Simulation summary

* YS2 (space group P21/c): r2SCAN shifted to the HSE06 gap n_a(589 nm) 2.79, refractive index n along [010] at λ = 589 nm 3.17, refractive index at 589 nm for light polarized along c 3.53
* K2UO3S (space group Immm): r2SCAN shifted to the HSE06 gap n_a(589 nm) 2.00, refractive index n along [010] at λ = 589 nm 2.18, refractive index at 589 nm for light polarized along c 1.89
* KAs4O6I (space group P6/mmm): r2SCAN+rVV10 shifted to the HSE06 gap n_o(589 nm) 2.18, refractive index at 589 nm for light polarized along c 2.00
* AcGaAlH (space group P3m1): r2SCAN shifted to the HSE06 gap n_o(589 nm) 4.44, refractive index at 589 nm for light polarized along c 3.32
* NbS2BrCl (space group P-1): r2SCAN+rVV10 shifted to the HSE06 gap refractive index at 589 nm normal to the ab plane 2.45, RI at 589 nm (vibration direction 9° from b) 2.58, n (λ = 589 nm, E at 38° to a) 2.76
* MgInRhO4 (space group P4122): r2SCAN shifted to the HSE06 gap n_o(589 nm) 2.25, refractive index at 589 nm for light polarized along c 2.26
* Y2PoSe2 (space group Immm): r2SCAN+rVV10 shifted to the HSE06 gap n_a(589 nm) 3.34, refractive index n along [010] at λ = 589 nm 2.81, refractive index at 589 nm for light polarized along c 3.18
* Li3Pm2TmSe6 (space group C2/m): r2SCAN shifted to the HSE06 gap refractive index at 589 nm normal to the ab plane 2.56, n_a(589 nm) 2.72, refractive index n along [010] at λ = 589 nm 2.72